Q: What does PBEsol give for RbLiMgF4 (P4/mmm) (at 8 GPa) (remark: doubtful)?
A: The orientationally averaged effective hole mass (harmonic average) is 2.286 m_0.

Q: What does PBE give for TlGaTeSe (Amm2, orthorhombic)?
A: The orientationally averaged effective hole mass (harmonic average) is 0.462 m_0.

Q: What does PBE+D3 give for LiSiNO (Pca21)?
A: The orientationally averaged effective hole mass (harmonic average) is 2.175 m_0.

Q: What does LDA give for Na2SeO (P31m)?
A: The orientationally averaged effective hole mass (harmonic average) is 2.091 m_0.

Q: What does rSCAN give for ScAlN2 (R-3m, rhombohedral)?
A: The orientationally averaged effective hole mass (harmonic average) is 0.485 m_0.

Q: What does PBE give for Zn2HfSnN4 (Pc, monoclinic) (at 16 gigapascals)?
A: The orientationally averaged effective hole mass (harmonic average) is 0.541 m_0.

Q: What does PBEsol give for PbZrO3 (P4mm) (on the lattice of PbTiO3)?
A: The orientationally averaged effective hole mass (harmonic average) is 0.417 m_0.

Task: estimate the mBJ result for Cd3Ga2O6 (R3m, rhombohedral).
Answer: orientationally averaged effective hole mass (harmonic average) 2.133 m_0